{"compound": "otherwise H-terminated Si(001)-(2×1)", "system": "reaction Ge2H6(g) → GeH3* + GeH3* (dissociative adsorption; GeH3 goes to the Ga atom and GeH3 to the Si atom) at the two atoms of one dimer (bare Si and bare Ga), 2.36 nm² cell", "method": "transition-state theory on r2SCAN+rVV10", "remark": "this method missed its lab check on barriers", "log10 r (r in s⁻¹ per free site), from the gas phase at 1 Torr and 400 °C": 0.9, "log10 r (r in s⁻¹ per free site), from the gas phase at 1 Torr and 600 °C": 1.2, "log10 r (r in s⁻¹ per free site), from the gas phase at 1 Torr and 800 °C": 1.5, "log10 r (r in s⁻¹ per free site), from the gas phase at 1 Torr and 1000 °C": 1.7, "log10(k/s⁻¹) from the adsorbed state at 400 °C": 8.2, "log10(k/s⁻¹) from the adsorbed state at 600 °C": 9.3}
{"compound": "C at the Σ5 (310)[001] symmetric tilt grain boundary in bcc Mo", "system": "interstitial, 3.19 solute atoms per nm²", "method": "PBEsol + Landauer transport", "remark": "the same calculation in r2SCAN missed its lab check on pure metals' clean boundaries; the solute changed the boundary's structure", "segregation-induced change in GB specific resistance [fΩ m²]": 0.38, "AR [fΩ m²]": 1.02, "1 − T̄ (T̄ = mean electron transmission probability) [%]": 56.3, "areal Landauer conductance [×10¹⁵ S/m²]": 0.5539}
{"compound": "amorphous Al2O3 with a surface OH density of 7.2 nm⁻²", "system": "C atom (bonded to 2 O and C) of intact adsorbed tBuCOOH, coverage 0.90 per nm²", "method": "r2SCAN ΔSCF on r2SCAN+rVV10 geometries", "remark": "not checked against measurements; one small patch, and a learned potential made the glass; the surface is metastable, as it has a lower form", "initial-state part of the C 1s shift (relative to C bonded to 2 O and C in gaseous tBuCOOH) [eV]": 1.41}
{"compound": "α-cristobalite SiO2(101) surface with 4.9 single silanol groups per nm²", "system": "Hf atom (in C12H16HfN; bonded to N and 10 C, and to O of the surface) of the adsorbed product of the step O-Hf(MeCp)2(OMe)* + NH3 → O-Hf(MeCp)2(NH2)* + MeOH (earlier: Hf(MeCp)2Me(OMe) binds at O-H and loses Me as CH4), coverage 0.61 per nm²", "method": "HSE06 ΔSCF on r2SCAN+rVV10 geometries", "remark": "its lab check passed, but had no case like this; its calibration, in a metal, may not carry over; the product may have lower forms; less sure for a transition metal in a compound", "Hf 4f7/2 core-electron binding energy (CEBE) from the adsorbate-free substrate's vacuum level on a scale anchored to one measured line [eV]": 21.49}
{"compound": "zinc-blende AlP", "space_group": "F-43m", "system": "H on P's site, charge +2, H relaxed off the site, no free-carrier scattering, 1e20 defects/cm³", "method": "r2SCAN + T-matrix and Boltzmann transport", "remark": "this method missed its lab check on dopants that give free carriers; the defect's scattering is probably a little low", "average phonon-defect scattering rate at 1 THz [ns⁻¹]": 0.48, "average phonon-defect scattering rate at 1.5 THz [ns⁻¹]": 2.7, "average phonon-defect scattering rate at 2 THz [ns⁻¹]": 11, "average phonon-defect scattering rate at 3 THz [ns⁻¹]": 95, "average phonon-defect scattering rate at 4 THz [ns⁻¹]": 140, "average phonon-defect scattering rate at 6 THz [ns⁻¹]": 110}
{"compound": "Si dangling bond (backed by three O) with added H near the interface of SiO2 on Si(001) (model 4)", "system": "3.3 Å into the amorphous SiO2 from interface 1", "method": "HSE", "remark": "one site in one model", "spin-only total magnetic moment of the supercell, charge state 0 [Bohr magnetons]": 0.00}
{"compound": "amorphous Si46N32C26H28 (SiCN:H, [H] = 21 at.%)", "system": "reaction Si-H + HF → Si-F + H2 of one molecule with one Si-H bond, at one 1.47 Å bond picked for a low transition state, with the attacked Si bonded to 1 H, 2 N and 1 C, and the leaving H to 1 Si", "method": "r2SCAN+rVV10", "remark": "the glass is a bond-switching model; this glass's gap and easiest reactions may be those of defects", "zero-point correction ΔE_ZPE for the intact molecule adjacent to the bond before reaction (vs. isolated molecule and pristine glass) [eV]": 0.07, "ΔE_ZPE for the reaction of the free gas with the empty glass, with the by-product removed to the gas phase [eV]": -0.15}
{"compound": "ferroelectric orthorhombic HfO2", "system": "Co_i migration, path: the lowest for long-range travel along one line, charge +3", "method": "r²SCAN", "remark": "a change of spin could lower the barrier; the supercell may bias an open shell's anisotropy; not checked against measurements", "slope of migration energy vs. tensile biaxial strain in the (001) plane [meV/%]": 79, "slope of the hopping barrier versus tensile strain for uniaxial loading along [100] [meV/%]": 65}
{"compound": "CrO2⁺ formation from gas-phase CrO2Cl (e⁻ + CrO2Cl → CrO2⁺ + Cl + 2e⁻)", "method": "PBE0-D3(BJ)//ωB97X-D3(BJ)", "remark": "not checked against measurements; the double hybrid and the other functionals disagree", "thermodynamic energy threshold E_thr at 0 K [eV]": 13.42}
{"compound": "α-BeO", "system": "H_i, with the pure elements as reservoirs", "method": "HSE", "remark": "not checked against measurements", "E_form (EF at midgap) [eV]": 2.74, "favoured charge state with the Fermi energy at the middle of the band gap [e]": 1, "energy of formation for net charge +1 with the electron chemical potential at the VBM [eV]": -2.04, "energy of formation for net charge -1 with the electron chemical potential at the VBM [eV]": 8.96}
{"compound": "β-phase Ga2O3 (C2/m) at a doping level of 3.2×10²¹ cm⁻³ (Br substituting for 5.56% of the O atoms)", "system": "periodic array of neutral dopants, site beside 3 Ga (1 of them tetrahedral), at the undoped r2SCAN lattice, no spin-orbit coupling", "method": "r²SCAN", "remark": "not checked against measurements; forms that distort the whole host were lower", "Fermi energy above the conduction band edge for jellium doping of the pure host to the same electron density [eV]": 1.909}
{"compound": "gas-phase ion-pair formation e⁻ + EtNH2 → C2H5⁺ + NH2⁻ + e⁻", "system": "parent molecule: ethylamine", "method": "CCSD(T)//ωB97X-D3(BJ)", "remark": "not checked against measurements", "thermodynamic energy threshold E_thr at 0 K [eV]": 10.93}
{"compound": "clean (0001) surface of ruthenium", "system": "C atom (bonded to H and 2 C, and to Ru of the surface; one of 3 alike) of intact adsorbed benzene, coverage 0.99 per nm²", "method": "PBEsol ΔSCF on r2SCAN+rVV10 geometries", "remark": "its lab check passed, but had no case like this", "C 1s binding energy (referenced to the Fermi level, calibrated to one measured line) [eV]": 284.31}
{"compound": "reaction NH3* + F* → NH2* + HF* on Si-terminated NiSi2(111)", "method": "optB88-vdW//rev-vdW-DF2", "remark": "not checked against measurements", "reaction energy relative to isolated adsorbed species, without coadsorbate interactions [eV]": 1.33}
{"compound": "free-standing (0001) film of 4 cation layers cut from hexagonal (P-3m1) La2O3", "system": "indexed on a 3.9 × 3.9 × 6.1 Å cell, 2×2 cell, with 3 H2O taken up on each face per 53 Å² cell", "method": "PBEsol on r2SCAN+rVV10 geometries", "remark": "not checked against measurements; the film left that phase as it relaxed, and what it became depends on the search; the phase may yet survive in DFT; sensitive to the arrangement of H", "magnitude of the vacuum-level step across the film [eV]": 0.00}
{"compound": "gas-phase reaction CH3OH → CH2OH + H", "method": "ωB97M(2)//PBE0-D3(BJ)", "remark": "not checked against measurements", "reaction enthalpy at 298 K [kJ mol⁻¹]": 401.4}
{"compound": "two-atom system of uncharged Y and Bi in free space", "system": "lowest electronic state found, classical scattering by the repulsive part of the potential, by centre-of-mass energy", "method": "scalar-relativistic PBE0", "remark": "not checked against measurements", "σm at 100 eV [Å²]": 5.95, "σm at 300 eV [Å²]": 3.72, "σm at 1000 eV [Å²]": 2.09, "σm at 3000 eV [Å²]": 1.14}
{"compound": "wurtzite GaN with Y on 8.33% of the cation sites", "system": "(0001) film at -2% biaxial strain, one quasi-random Ga44Y4N48 cell", "method": "LDA", "remark": "not checked against measurements", "piezoelectric coupling coefficient kt^2 [%]": 1.7}
{"compound": "reaction Ru(PF3)2* → Ru(PF3)* + PF3* on Ru/Si-terminated CsCl-type RuSi(110)", "method": "RPBE//rev-vdW-DF2", "remark": "an earlier saddle may be higher", "activation barrier relative to the adsorbed reactant [eV]": 1.26}
{"compound": "cubic NiAl intermetallic", "space_group": "Pm-3m", "system": "Fe_Ni", "method": "r2SCAN + defect scattering theory", "remark": "not checked against measurements; it's magnetic in only some functionals", "residual resistivity per atomic percent in the dilute limit [μΩ cm per at.%]": 3.49}
{"compound": "gaseous BiMe2(NHtBu)", "method": "PBE0-D3(BJ)", "smallest Bi-C interatomic distance, central atom to ligand [angstrom]": 2.240, "r_max(Bi–C), central atom to ligand [angstrom]": 2.256, "r(Bi-N) between the central atom and the ligand [angstrom]": 2.152, "IAO charge on the central Bi [e]": 0.85, "q_Bader(Bi), central atom [e]": 1.12}
{"compound": "gaseous Zn(Me-amd)2", "system": "name: bis(N,N'-dimethylacetamidinato)zinc", "method": "ωB97X-D3(BJ)", "Hirshfeld charge q(Zn) [e]": 0.51, "Hirshfeld charge on each N,N'-dimethylacetamidinato ligand [e]": -0.26}
{"compound": "gas-phase dissociative electron attachment e⁻ + MoCp(CO)3 → MoCp(CO)2⁻ + CO", "method": "ωB97M-V//ωB97X-D3(BJ)", "remark": "not checked against measurements", "thermodynamic energy threshold E_thr at 0 K [eV]": 0.48}
{"compound": "oxygen interstitial in a-InGaZnO4", "system": "at a site where it rests at charge 0 as a peroxide ion, with O bonded to Zn at 1.95 Å, Zn at 2.06 Å, and O bonded to Ga at 1.90 Å, In at 2.32 Å", "method": "HSE06 (relaxed in HSE06)", "remark": "a learned potential made the glass; not checked against measurements, and a related check on crystals missed; the RPA puts such levels lower in energy; one site in one model", "(0/-2) charge transition level below the CBM [eV]": 0.76}
{"compound": "interstitial B atom in a symmetric Mo(110)/amorphous Al2O3/Mo(110) structure", "system": "1.6 Å from the electrode's outer plane at interface 1, 8.9×10¹³ per cm²", "method": "GGA-PBEsol", "remark": "one site in one model; includes a wider rearrangement of the stack; another form of the defect shifts it differently; only its sign was checked against measurements", "ΔΦe, positive for increasing effective work function [eV]": -0.15}
{"compound": "gas-phase dissociation Ta(NtBu)(NMe2)2⁺ → Ta(NMe2)2⁺ + NtBu", "method": "ωB97M-V//ωB97X-D3(BJ)", "remark": "not checked against measurements; a ground state's spin is unsure; spin-contaminated", "dissociation energy D_0 [eV]": 5.65}
{"compound": "4H-SiC", "space_group": "P63mc", "system": "interstitial F next to interstitial O, 4H polytype, charge 0, spin 1/2, about Cs symmetry, nucleus: F with 2 Si at 1.80 to 2.06 Å, part of the defect, 2.09 Å from the atom with the most spin", "method": "r2SCAN on HSE06 geometries", "remark": "this charge is never the stable one", "Voronoi atomic spin population ρ [electrons]": 0.040}
{"compound": "the gas-phase reaction Hf(NMe2)3(NEtMe) → Hf(NMe2)2(NEtMe) + NMe2", "method": "r2SCAN-D4//PBE0-D3(BJ)", "remark": "not checked against measurements", "bond strength as the dissociation enthalpy at T = 298 K [kJ mol⁻¹]": 366.8}
{"compound": "hexagonal Zr4Al3 intermetallic", "space_group": "P6/mmm", "system": "Al_Zr, site of multiplicity 2 and symmetry -6m2", "method": "PBEsol + dilute-defect thermodynamics with r2SCAN vibrations", "remark": "not checked against measurements", "log10 of the equilibrium defect site fraction (per lattice site) at 400 °C, on-stoichiometry": -9.7, "log10 of the equilibrium defect site fraction (per lattice site) at 400 °C, 0.2 at.% Al excess": -2.8, "log10 of the equilibrium defect site fraction (per lattice site) at 400 °C, 0.2 at.% Zr excess": -16.6}
{"compound": "La-Ta co-doped m-HfO2 (P21/c), 6.25 cat% La and 6.25 cat% Ta", "system": "clamped to the polar phase's (001) plane at -2% biaxial strain, in its own lowest orientation, one quasi-random Hf28La2Ta2O64 cell", "method": "GGA-PBEsol", "remark": "not checked against measurements", "smallest pseudocubic lattice constant [angstrom]": 4.955, "intermediate edge length of the pseudocubic cell [angstrom]": 5.146, "length of the longest pseudocubic cell edge [angstrom]": 5.392}
{"compound": "the transition state of the gas-phase ligand exchange Pt(CH3)2(cod) + Si2H6 → PtH(CH3)(cod) + CH3SiH2SiH3", "system": "singlet path, step 2 of 2; cod: 1,5-cyclooctadiene", "method": "ωB97X-D3(BJ)", "silicon–carbon distance for the bond that the reaction forms [angstrom]": 2.06, "Mayer bond order for the silicon–carbon bond established in the course of the reaction": 0.79}
{"compound": "5-layer stack of WSe2 in AbA BcB CaC AcA CaC stacking", "system": "sites lettered from the bottom, anions in capitals", "method": "LDA", "remark": "not checked against measurements", "in-plane lattice constant held at the single-layer value [angstrom]": 3.252, "dipole potential step (upper vacuum relative to lower vacuum) [mV]": -131.8, "out-of-plane polarization P_2D (positive upward) [pC/m]": -1.167}